| compound | symmetry | method | result |
|---|---|---|---|
| CaZnGa | C2/m, #12 | DFT (r2SCAN) | average atomic basin volume of calcium from Bader analysis 14.3 Å³; average atomic basin volume of zinc from Bader analysis 22.4 Å³; average atomic basin volume of gallium from Bader analysis 25.4 Å³ |
| LaGeSi | Imma, #74 | DFT (r2SCAN) | average atomic basin volume of lanthanum from Bader analysis 23.1 Å³; average atomic basin volume of germanium from Bader analysis 23.7 Å³; average atomic basin volume of silicon from Bader analysis 21.9 Å³ |
| CaPbHgO₄ | P2/m, #10 | DFT (r2SCAN) | average atomic basin volume of calcium from Bader analysis 11.8 Å³; average atomic basin volume of lead from Bader analysis 14.0 Å³; average atomic basin volume of mercury from Bader analysis 18.2 Å³; average atomic basin volume of oxygen from Bader analysis 13.5 Å³ |
| RbEuAsS₃ | P2₁/c, #14 | r2SCAN+rVV10 | average atomic basin volume of rubidium from Bader analysis 26.5 Å³; average atomic basin volume of europium from Bader analysis 19.9 Å³; average atomic basin volume of arsenic from Bader analysis 20.9 Å³; average atomic basin volume of sulfur from Bader analysis 29.9 Å³ |
| MgAu₇ | I4/mmm, #139 | DFT (r2SCAN) | average atomic basin volume of magnesium from Bader analysis 5.5 Å³; average atomic basin volume of gold from Bader analysis 19.1 Å³ |
| GdCr₃(BO₃)₄ | R32, #155 | r2SCAN+U | average atomic basin volume of gadolinium from Bader analysis 14.6 Å³; average atomic basin volume of chromium from Bader analysis 7.7 Å³; average atomic basin volume of boron from Bader analysis 1.4 Å³; average atomic basin volume of oxygen from Bader analysis 12.7 Å³ |
| AgVCl₆ | R3̄, #148 | DFT (r2SCAN) | average atomic basin volume of silver from Bader analysis 18.1 Å³; average atomic basin volume of vanadium from Bader analysis 7.9 Å³; average atomic basin volume of chlorine from Bader analysis 26.0 Å³ |
| HgZnSe₂ | R3m, #160 | r2SCAN+rVV10 | average atomic basin volume of mercury from Bader analysis 25.9 Å³; average atomic basin volume of zinc from Bader analysis 15.3 Å³; average atomic basin volume of selenium from Bader analysis 30.5 Å³ |